Ca5(PO4)3F (P63/m)
functional: r²SCAN
energy separation ΔE to the next valence band: 0.00 eV

Sc3Zn2Sn (Cmmm)
functional: r²SCAN
optical reflectivity R at 450 nm: 49 %
optical reflectivity R at 550 nm: 53 %
optical reflectivity R at 633 nm: 56 %
optical reflectivity R at 650 nm: 56 %

UCo2Zn20 (Fd-3m)
functional: r²SCAN
U magnetic moment: 2.34 Bohr magnetons
Co magnetic moment: -0.53 Bohr magnetons

Rh6IrPt (P4/mmm)
functional: r²SCAN
distance between the nearest rhodium and iridium atoms: 2.68 Å
shortest Rh–Rh bond length: 2.68 Å
distance between the nearest rhodium and platinum atoms: 2.70 Å